Simulation summary

r2SCAN+rVV10 gives a free-standing (110) film of 4 cation layers cut from anatase (I41/amd) TiO2 (bare) (remark: not checked against measurements; these methods wrongly put other TiO2 phases below rutile) an energy relative to the bulk rutile (P42/mnm) phase of 1068.9 meV per cation and an energy of the crystal that it was cut from relative to the bulk rutile (P42/mnm) phase of -4.3 meV per cation.